First-principles data

## InGaZnO4 (amorphous, low density, 5.24 g/cm³), O atom (neighbours Ga at 1.78 Å (which has 4 O), Ga at 1.89 Å (4 O), Zn at 1.93 Å (4 O); 3.51 Å from the defect) at an O vacancy holding one H (charge -1; as H on metal; the missing O was bonded to 2 In and 1 Zn; nearest metals In at 1.6 Å, In at 1.8 Å, Zn at 2.2 Å, Zn at 2.6 Å and In at 3.4 Å)
HSE06 on r²SCAN geometries results
remark: such values missed their lab check; a learned potential made the glass; metals trap two of the electrons, and in HSE06 such forms are almost never as stable as charge +1
C_Q(¹⁷O): 5.34 MHz
asymmetry parameter η of the electric field gradient tensor: 0.48